{"compound": "Be2 Nd2 O7 Si1", "space_group": "P-421m, #113", "method": "r²SCAN", "rms displacement at 298 K (O, c) [Å]": 0.070, "rms displacement at 298 K (O, perpendicular to c) [Å]": 0.073}
{"compound": "M'-holmium orthotantalate", "method": "r²SCAN", "rms displacement at 298 K (O, a) [Å]": 0.074, "rms displacement at 298 K (O, b) [Å]": 0.076, "rms displacement at 298 K (O, c) [Å]": 0.076}
{"compound": "Cr1 Nb4 S8", "space_group": "P63/mmc, #194", "method": "r²SCAN", "rms displacement at 298 K (Cr, c) [Å]": 0.062, "rms displacement at 298 K (Cr, perpendicular to c) [Å]": 0.071, "rms displacement at 298 K (Nb, c) [Å]": 0.065, "rms displacement at 298 K (Nb, perpendicular to c) [Å]": 0.059, "rms displacement at 298 K (S, c) [Å]": 0.071, "rms displacement at 298 K (S, perpendicular to c) [Å]": 0.070}
{"compound": "Ca1 In2 O6 Ti1", "space_group": "R3, #146", "method": "r²SCAN", "rms displacement at 298 K (Ca, c) [Å]": 0.085, "rms displacement at 298 K (Ca, perpendicular to c) [Å]": 0.076, "rms displacement at 298 K (In, c) [Å]": 0.073, "rms displacement at 298 K (In, perpendicular to c) [Å]": 0.067, "rms displacement at 298 K (Ti, c) [Å]": 0.070, "rms displacement at 298 K (Ti, perpendicular to c) [Å]": 0.067}
{"compound": "Cs3RbCl4", "space_group": "Cmmm", "method": "r2SCAN+rVV10", "rms displacement at 298 K (Cs, a) [Å]": 0.179, "rms displacement at 298 K (Cs, b) [Å]": 0.181, "rms displacement at 298 K (Cs, c) [Å]": 0.180, "rms displacement at 298 K (Rb, a) [Å]": 0.178, "rms displacement at 298 K (Rb, b) [Å]": 0.180, "rms displacement at 298 K (Rb, c) [Å]": 0.178}
{"compound": "SrSc3(BO3)4", "space_group": "R32", "method": "r²SCAN", "rms displacement at 298 K (O, c) [Å]": 0.107, "rms displacement at 298 K (O, perpendicular to c) [Å]": 0.090}
{"compound": "Ca2SnVO6", "space_group": "P21/c", "method": "r2SCAN+U", "rms displacement at 298 K (Ca, a) [Å]": 0.079, "rms displacement at 298 K (Ca, b) [Å]": 0.079, "rms displacement at 298 K (Ca, c) [Å]": 0.082, "rms displacement at 298 K (Sn, a) [Å]": 0.054, "rms displacement at 298 K (Sn, b) [Å]": 0.055, "rms displacement at 298 K (Sn, c) [Å]": 0.055}
{"compound": "CrSnO2", "space_group": "P63/mmc", "method": "r2SCAN+U", "rms displacement at 298 K (Cr, c) [Å]": 0.062, "rms displacement at 298 K (Cr, perpendicular to c) [Å]": 0.057, "rms displacement at 298 K (Sn, c) [Å]": 0.090, "rms displacement at 298 K (Sn, perpendicular to c) [Å]": 0.087, "rms displacement at 298 K (O, c) [Å]": 0.070, "rms displacement at 298 K (O, perpendicular to c) [Å]": 0.071}
{"compound": "Cu4 S4 Ti1", "space_group": "I-42m, #121", "method": "r²SCAN", "rms displacement at 298 K (Cu, c) [Å]": 0.114, "rms displacement at 298 K (Cu, perpendicular to c) [Å]": 0.113, "rms displacement at 298 K (Ti, c) [Å]": 0.074, "rms displacement at 298 K (Ti, perpendicular to c) [Å]": 0.069, "rms displacement at 298 K (S, c) [Å]": 0.092, "rms displacement at 298 K (S, perpendicular to c) [Å]": 0.089}
{"compound": "Ga1 Mg1 Sb1", "space_group": "Pnma, #62", "method": "r²SCAN", "rms displacement at 298 K (Sb, a) [Å]": 0.116, "rms displacement at 298 K (Sb, b) [Å]": 0.129, "rms displacement at 298 K (Sb, c) [Å]": 0.144}
{"compound": "Mg1 O20 V8", "space_group": "Pm, #6", "method": "r2SCAN+U+rVV10", "rms displacement at 298 K (O, a) [Å]": 0.111, "rms displacement at 298 K (O, b) [Å]": 0.104, "rms displacement at 298 K (O, c) [Å]": 0.121}
{"compound": "Li3NbO4 (trilithium niobate)", "space_group": "Pmn21, #31", "method": "r²SCAN", "rms displacement at 298 K (O, a) [Å]": 0.091, "rms displacement at 298 K (O, b) [Å]": 0.094, "rms displacement at 298 K (O, c) [Å]": 0.101}